First-principles data

LAK gives the (11-20) surface of SrAuP (P63/mmc) (8.6 Å film) an ionization potential of 3.66 eV.
TASK gives the (010) surface plane of orthorhombic Al4As4GaP (#44) (10.0 Å thin film) an ionization potential of 5.67 eV.
BLYP+D3(BJ) gives cubic Br6Cs2Ge (#225) (remark: doubtful: it includes the strain energy of another functional's geometry) an energy of formation of -1.58 eV per atom.
hybrid DFT (HSE06) predicts that the (110) surface plane of tetragonal InRh5Sc4 (#123) (9.1 Å thin film) (remark: doubtful: the k-mesh, or the interpolation on it, may be too coarse) has a work function of 4.10 eV.
hybrid DFT (HSE06) predicts that the (010) surface plane of monoclinic Cd2MgSTe2 (#8) (4.4 Å thin film) has a computed band gap of 3.26 eV.
hybrid DFT (HSE06) predicts that Ti substituting for Ga (site 3 of 3) in Ga7AlAs8 (R3) (1 in 14) (remark: doubtful) has a computed widest gap near the Fermi level of 0.568 eV.
hybrid DFT (HSE06) gives CsBiSSe (R3m) a shear modulus (Hill average) of 20.60 GPa, a Young's modulus (Hill average) of 52.04 GPa, an elastic constant C11 of 65.62 GPa, an elastic constant C12 of 18.68 GPa, an elastic constant C13 of 23.55 GPa and an elastic constant C33 of 67.08 GPa.
PET-OMat-S (machine-learned potential) gives the (001) surface of HfPdAu2 (Pmmn) (5.0 Å film) a surface energy of 1.08 J/m².
PET-OMAD-S (machine-learned potential) predicts that triclinic GeNb2Si5Ta (#1) has an energy of formation of -0.59 eV per atom.
DFT (r2SCAN) gives a (110) surface slab of FeInTi2 (roughly 8 angstroms thick, using the ordered phase's crystallographic axes, outermost indium atoms replaced by gallium) a work function of 4.38 eV.
DFT (r2SCAN) predicts that hexagonal FeSiTi (#189) has a lattice constant a of 6.413 Å and a lattice constant c of 3.292 Å.
rVV10 predicts that a neutral missing Se atom (Va_Se) (site 2 of 2) in monoclinic Mo3S6Se2V (#8) (24-atom simulation cell) has a density of states within about 0.4 eV of the Fermi level of 0.406 states/eV per atom.
DFT (r2SCAN) gives a neutral Zn antisite on the Cu site (Zn_Cu) (13-fold site) in tetragonal Cu3TaZn2 (#123) (24-atom simulation cell) a mean outward shift of the defect site's first shell of neighbours of 0.020 Å and a largest shift of a host atom of 0.058 Å.
mBEEF predicts that the (001) surface plane of monoclinic AgPt2 (#11) (8.3 Å thin film) has a density of states within about 0.2 eV of the Fermi level of 1.029 states/eV per atom.
hybrid DFT (HSE06) predicts that S substituting for Te (site 2 of 2) in Ba4SeTe3 (Pmmm) (1 in 12) has a computed widest gap near the Fermi level of 2.375 eV and a computed gap between filled and empty levels of 2.375 eV.
PET-OMat-S (machine-learned potential) predicts that tetragonal Ni3PdRh8Ti4 (#139) has a transverse speed of sound in a polycrystal of 3.265 km/s and an elastic Debye temperature of 452.9 K.